Calculated properties

r2SCAN+rVV10 shifted to the HSE06 gap predicts that C₁₂H₈O₄ (space group P1̄, #2) has a threshold energy for direct absorption of 1 per micrometer of 3.23 eV, a calculated onset–gap separation (E_onset − E_gap) of 0.33 eV, a threshold energy for direct absorption of 10 per micrometer of 3.28 eV, a direct absorption coefficient at 589 nm of 0.00 per μm and a limiting efficiency of a 0.5-micrometre-thick solar cell based on the direct absorption spectrum of 1.8 %. r2SCAN shifted to the HSE06 gap+SOC predicts that Rb₂IClF₆ (space group P1, #1) has a threshold energy for direct absorption of 1 per micrometer of 4.36 eV, a calculated onset–gap separation (E_onset − E_gap) of 0.03 eV, a threshold energy for direct absorption of 10 per micrometer of 4.42 eV, a direct absorption coefficient at 589 nm of 0.00 per μm and a limiting efficiency of a 0.5-micrometre-thick solar cell based on the direct absorption spectrum of 0.0 %. r2SCAN+rVV10 shifted to the HSE06 gap gives Ca₃NBr₃ (space group P2₁/m, #11) a threshold energy for direct absorption of 1 per micrometer of 3.76 eV, a calculated onset–gap separation (E_onset − E_gap) of 0.03 eV, a threshold energy for direct absorption of 10 per micrometer of 4.05 eV, a direct absorption coefficient at 589 nm of 0.00 per μm and a limiting efficiency of a 0.5-micrometre-thick solar cell based on the direct absorption spectrum of 0.4 %. r2SCAN+U+rVV10 shifted to the HSE06 gap predicts that hohmannite (Fe₂O(SO₄)₂·8H₂O) has a threshold energy for direct absorption of 1 per micrometer of 4.12 eV, a calculated onset–gap separation (E_onset − E_gap) of 0.05 eV, a threshold energy for direct absorption of 10 per micrometer of 4.17 eV, a direct absorption coefficient at 589 nm of 0.00 per μm and a limiting efficiency of a 0.5-micrometre-thick solar cell based on the direct absorption spectrum of 0.0 %.